Simulation summary

monoclinic V₃Se₄ [C2/m, #12] by DFT (r2SCAN) → formation energy -1.05 eV atom⁻¹
tetragonal aluminum phosphate [I4̄, #82] by DFT (r2SCAN) → ω_max 1240 cm-1, highest zone-centre LO frequency 1240 cm-1, phonon band center 552 cm-1, Debye temperature ΘD based on the mean phonon frequency ⟨ω⟩ 1059 K, largest phonon DOS gap 348 cm-1, energy of zero-point lattice vibrations 102.6 meV/atom [experiment: AlPO4 (α-quartz type, P3121): Debye temperature 492.5 K (298 K, from elastic constants, ultrasonic pulse)]